First-principles data

| Crystal | Space group | System | Method | Remark | Result |
|---|---|---|---|---|---|
| monoclinic titanium tin oxide TiSn₉O₂₀ | C2/m | Ti-site Nb (NbTi), in the growth environment that most promotes this defect | r2SCAN with HSE06 band edges | further charges may be stable; Its formation energy is below zero at every Fermi level, so either the crystal takes up this defect in bulk, or a competing phase that would limit it isn't listed | E_form at the VBM (q = +1) -2.92 eV; E_form at the VBM (q = 0) -0.11 eV |
| SrCaSe2 | P4/nmm | interstitial Sr, in the growth that favours it most | r2SCAN+rVV10 with HSE06 band edges | further charges may be stable | E_form at the VBM (q = +2) -1.75 eV; E_form at the VBM (q = +1) 1.14 eV |
| tetragonal double perovskite Sr₂GaSbO₆ | - | antisite Ga on the Sr sublattice (GaSr), in the growth environment that most promotes this defect | r2SCAN with HSE06 band edges | further charges may be stable | E_form at the VBM (q = +1) 0.51 eV |
| fresnoite (Ba₂TiSi₂O₈) | - | Ti-site Al (AlTi), in the growth environment that most promotes this defect | r2SCAN with HSE06 band edges | - | E_form at the VBM (q = +3) -0.58 eV; E_form at the VBM (q = +2) -0.39 eV; E_form at the VBM (q = +1) 0.64 eV; E_form at the VBM (q = 0) 1.88 eV |
| Zr3GeO8 | I-42m | Gd on Zr's site, site 2a at 0 0 0, in the growth that favours it most | r2SCAN with HSE06 band edges | - | E_form at the VBM (q = 0) 2.08 eV; E_form at the VBM (q = -1) 2.74 eV |
| monoclinic silver(I) carbonate | - | O-site F (FO), 4f site at (0.29, 0.63, 0.41), in equilibrium with the decomposition phases | r2SCAN with HSE06 band edges | further charges may be stable | E_form at the VBM (q = +1) 0.64 eV |
| tetragonal zinc dibromide | I4₁/acd | Zn-site Mn (MnZn), in the growth environment that most promotes this defect | r2SCAN+rVV10 with HSE06 band edges | further charges may be stable | E_form at the VBM (q = +1) -0.04 eV; E_form at the VBM (q = 0) 0.27 eV |
| orthorhombic yttrium tungstate | Pbcn | W-site Nb (NbW), Wyckoff position 8d at (0.14, 0.11, 0.38), chemical potential limit that minimizes the defect formation energy | r2SCAN with HSE06 band edges | - | E_form at the VBM (q = +2) 0.47 eV; E_form at the VBM (q = 0) 3.34 eV; E_form at the VBM (q = -1) 4.85 eV |
| orthorhombic antiperovskite Ca₃AsN | - | Ca-site Eu (EuCa), Wyckoff position 4c at (0.01, 0.25, 0.04), growth conditions giving the defect its lowest formation energy | r2SCAN with HSE06 band edges | - | E_form at the VBM (q = +1) -0.57 eV; E_form at the VBM (q = 0) 0.24 eV |
| monoclinic Ba₆Te₃SeS₂ | C2/m | antisite S on the Te sublattice (STe), 4g site at (0, 0.34, 0), under growth conditions most favorable to the defect | r2SCAN+rVV10 with HSE06 band edges | - | E_form at the VBM (q = 0) 0.15 eV |
| rhombohedral ordered MgBr₀.₅Cl₁.₅ | R3̄m | Cl interstitial (Clᵢ), in the growth environment that most promotes this defect | r2SCAN+rVV10 with HSE06 band edges | - | E_form at the VBM (q = +1) 1.38 eV |
| Mg2SiO4 | P-3m1 | Sm on Mg's site, site 1a at 0 0 0, in the growth that favours it most | r2SCAN with HSE06 band edges | further charges may be stable | E_form at the VBM (q = +1) -4.38 eV; E_form at the VBM (q = 0) 1.37 eV |
| cubic polonium dioxide | Fm3̄m | O-site Cl (ClO), in the growth environment that most promotes this defect | r2SCAN with HSE06 band edges | further charges may be stable | E_form at the VBM (q = +1) 0.41 eV |
| podlesnoite (BaCa₂(CO₃)₂F₂) | - | F-site S (SF), in the growth environment that most promotes this defect | r2SCAN with HSE06 band edges | - | E_form at the VBM (q = +2) -0.66 eV; E_form at the VBM (q = +1) 0.21 eV |
| B-tantalum(V) oxide | C2/c | Ag interstitial defect (Agᵢ), in the growth environment that most promotes this defect | r2SCAN with HSE06 band edges | further charges may be stable | E_form at the VBM (q = +1) -0.76 eV |
| tetragonal strontium gallium niobium oxide Sr₂GaNbO₆ | I4/m | Nb vacancy defect (VNb), in the growth environment that most promotes this defect | r2SCAN with HSE06 band edges | - | E_form at the VBM (q = +3) 1.72 eV; E_form at the VBM (q = +2) 2.98 eV; E_form at the VBM (q = 0) 6.36 eV; E_form at the VBM (q = -1) 8.06 eV; E_form at the VBM (q = -2) 10.09 eV; E_form at the VBM (q = -3) 12.33 eV |